Cl diffusion along the coincidence interface of Cu(111) with Al-terminated α-Al2O3(0001) (matched at 13:4 surface cells, rotated by 13.9°, Al2O3 strained by -4.2% and -4.2%) was studied in GGA-PBEsol (remark: the same calculation in r2SCAN missed its lab check; an idealized interface; metastable, as the host can rebuild around the defect; the cell's two interfaces act on each other across the thin layer), where its Cl interstitial(cy) migration barrier along [-101] equals 0.93 eV and its Cl interstitial(cy) migration barrier along [1-21] equals 0.93 eV.